First-principles data

## Hf1 O2, O recoil, monoclinic baddeleyite structure, axes a < b < c, β = 99°, bonded to 4 Hf, 192-atom cell at 0 K, kicked about 3° off the line of one of its bonds, away from that neighbour, 43° from pointing at a bonded neighbour, 129° from the c axis, on a line that passes 0.9 Å from the O atom 3.7 Å ahead
r²SCAN molecular dynamics results
remark: this method missed its lab check in oxides; from the kinematics of one head-on collision with a free atom
minimum Xe ion energy to give the threshold recoil (for any lasting damage): 88.3 eV
minimum electron energy to give the threshold recoil (for any lasting damage): 207 keV